Formula, Method, Bulk modulus B [GPa]
anti-K2NiF4-type Ca4As2O, PET-OMat-S (machine-learned potential), 57